With ωB97M-V//ωB97X-D3(BJ), we obtain for the gas-phase dissociative ionization e⁻ + GaMe2(OH) → GaMe2⁺ + OH + 2 e⁻ (remark: not checked against measurements) a thermodynamic threshold energy at 0 K of 10.53 eV. Calculations on the gas-phase dissociative ionization e⁻ + n-C3F7OCH3 → CF3CF2CF2OCH2⁺ + H + 2 e⁻ (parent molecule: heptafluoropropyl methyl ether) with PBE0-D3(BJ)//ωB97X-D3(BJ) yield a thermodynamic threshold energy at 0 K of 12.23 eV. With B2GP-PLYP-D3(BJ)//ωB97X-D3(BJ), we obtain for the gas-phase dissociative ionization e⁻ + InMeBr2 → InMeBr + Br⁺ + 2 e⁻ (remark: not checked against measurements) a thermodynamic threshold energy at 0 K of 15.07 eV. With B2GP-PLYP-D3(BJ)//ωB97X-D3(BJ), we obtain for the gas-phase dissociative ionization e⁻ + CCl2BrI → CCl2Br⁺ + I + 2 e⁻ (remark: this method's mean absolute error is over its lab check's limit) a thermodynamic threshold energy at 0 K of 9.54 eV. Calculations on the gas-phase ion-pair dissociation e⁻ + CF3CHO → CF3CO⁺ + H⁻ + e⁻ (parent molecule: trifluoroacetaldehyde) with B2GP-PLYP-D3(BJ)//ωB97X-D3(BJ) (remark: not checked against measurements) yield a thermodynamic threshold energy at 0 K of 11.91 eV. Calculations on the gas-phase dissociative electron attachment e⁻ + 4-MeC6H4NH2 → C6H6N (SMILES Nc1cc[c]cc1) + CH3⁻ (parent molecule: 4-methylaniline) with B2GP-PLYP-D3(BJ)//ωB97X-D3(BJ) (remark: not checked against measurements) yield a thermodynamic threshold energy at 0 K of 4.46 eV. Calculations on the gas-phase dissociative electron attachment e⁻ + SiMe3(dmae) → SiMe3⁻ + dmae (dmae: 2-dimethylaminoethoxo) with ωB97M-V//ωB97X-D3(BJ) (remark: not checked against measurements) yield a thermodynamic threshold energy at 0 K of 4.18 eV. With PBE0-D3(BJ)//ωB97X-D3(BJ), we obtain for Cl-atom loss on electron ionization of gaseous RuCl3(OH) (products: RuCl2(OH)⁺ + Cl + 2 e⁻) (remark: not checked against measurements) a thermodynamic threshold energy at 0 K of 11.59 eV. With r2SCAN-D4//ωB97X-D3(BJ), we obtain for O-atom loss on electron ionization of gaseous RuOBr (products: RuBr⁺ + O + 2 e⁻) (remark: not checked against measurements; a ground state's spin is unsure) a thermodynamic threshold energy at 0 K of 13.10 eV. Calculations on the gas-phase ion-pair formation e⁻ + SnOCl2 → SnCl2⁺ + O⁻ + e⁻ with PBE0-D3(BJ)//ωB97X-D3(BJ) (remark: not checked against measurements) yield a thermodynamic threshold energy at 0 K of 10.66 eV. Calculations on the gas-phase dissociative ionization e⁻ + GeMe3(tBu) → GeMe3 + tBu⁺ + 2 e⁻ with ωB97M-V//ωB97X-D3(BJ) (remark: not checked against measurements) yield a thermodynamic threshold energy at 0 K of 9.70 eV. Calculations on the gas-phase dissociative electron attachment e⁻ + ZrCl(OMe)3 → ZrCl(OMe)2 + OCH3⁻ with PBE0-D3(BJ)//ωB97X-D3(BJ) (remark: not checked against measurements) yield a thermodynamic threshold energy at 0 K of 3.32 eV. With ωB97M-V//ωB97X-D3(BJ), we obtain for Cl-atom loss on electron ionization of gaseous MoF3Cl2 (products: MoF3Cl⁺ + Cl + 2 e⁻) (remark: not checked against measurements) a thermodynamic threshold energy at 0 K of 11.73 eV. With PBE0-D3(BJ)//ωB97X-D3(BJ), we obtain for the gas-phase ion-pair formation e⁻ + CoCp(OH2) → CoCp⁻ + H2O⁺ + e⁻ (remark: not checked against measurements; a structure keeps a stray imaginary mode) a thermodynamic threshold energy at 0 K of 12.41 eV. With ωB97M-V//ωB97X-D3(BJ), we obtain for the gas-phase ion-pair formation e⁻ + AsMe2Ph → AsMe2⁺ + Ph⁻ + e⁻ (remark: not checked against measurements) a thermodynamic threshold energy at 0 K of 9.86 eV. With r2SCAN-D4//ωB97X-D3(BJ), we obtain for the gas-phase dissociative ionization e⁻ + Al(allyl)2 → Al(allyl) + allyl⁺ + 2 e⁻ (remark: not checked against measurements) a thermodynamic threshold energy at 0 K of 9.57 eV.